First-principles data

[r²SCAN] trigonal Sc₂Se in No. 164, neutral H interstitial, pure-element reservoirs, 27-atom supercell: formation energy = -1.31 eV
[HSE] tetragonal Al₂FeMnRh₂Ti₂ in No. 115, neutral Mn on the Ti site, pure-element reservoirs, 32-atom supercell (remark: doubtful: it includes the strain energy of another functional's geometry): formation energy = 0.93 eV
[r²SCAN+rVV10] ZrCuAl2 in C2/m, neutral Zr vacancy (20-fold site), 36-atom cell, from the pure elements (remark: doubtful: it includes the strain energy of another functional's geometry): formation energy = 3.47 eV
[HSE] orthorhombic F₈Mn₃Zn in No. 21, neutral F vacancy (site 3 of 3), pure-element reservoirs, 36-atom supercell (remark: not the ground state): formation energy = 5.42 eV
[optB86b-vdW] cubic Co₄Sb₁₂Sn in No. 204, neutral Sb on the Co site, pure-element reservoirs, 34-atom supercell (remark: doubtful: it includes the strain energy of another functional's geometry): formation energy = 3.21 eV
[SevenNet-l3i5 (machine-learned potential)] orthorhombic CdPb₂Te₃ in No. 71, neutral Cd vacancy, pure-element reservoirs, 30-atom supercell: formation energy = 0.81 eV
[r²SCAN+SOC] tetragonal AuSbSr₂ in No. 123, neutral Au self-interstitial, pure-element reservoirs, 32-atom supercell (remark: doubtful: it includes the strain energy of another functional's geometry): formation energy = -0.15 eV
[r²SCAN+rVV10] tetragonal Ga₂NiRh₄Y in No. 123, neutral Y on the Ga site (8-fold site), pure-element reservoirs, 32-atom supercell (remark: doubtful: it includes the strain energy of another functional's geometry): formation energy = 1.01 eV
[GGA-PBEsol] monoclinic CoGeO₃ (cobalt metagermanate) in No. 15, neutral Ge on the Co site (site 2 of 2), pure-element reservoirs, 40-atom supercell: formation energy = -0.23 eV
[GGA-PBEsol] orthorhombic ordered In₀.₆Al₀.₄P₀.₄As₀.₆ in No. 44, neutral As vacancy (next to 2 Al and 2 In), pure-element reservoirs, 30-atom supercell: formation energy = 2.93 eV
[GGA-PBEsol] rhombohedral CsO₂Tl in No. 166, neutral Tl vacancy, pure-element reservoirs, 28-atom supercell: formation energy = 5.76 eV
[r²SCAN] tetragonal As₄CdIn₂Si in No. 121, neutral In on the Si site, pure-element reservoirs, 32-atom supercell: formation energy = 0.49 eV
[HSE] Ba2RuAlO6 in R-3m, neutral O vacancy (site 2 of 2), 40-atom cell, from the pure elements (remark: not the ground state; doubtful: it includes the strain energy of another functional's geometry): formation energy = 3.07 eV
[r²SCAN] tetragonal HfSi₂Ti₂ in No. 127, neutral C interstitial, pure-element reservoirs, 30-atom supercell: formation energy = 0.05 eV
[r²SCAN] tetragonal GaIn₆N₈Y in No. 111, neutral Y on the In site (site 2 of 3), pure-element reservoirs, 32-atom supercell: formation energy = -2.88 eV
[optB88-vdW] Cu3Ga3Se2Te4 in Cc, neutral Te vacancy (site 4 of 4), 24-atom cell, from the pure elements (remark: doubtful: it includes the strain energy of another functional's geometry): formation energy = 1.75 eV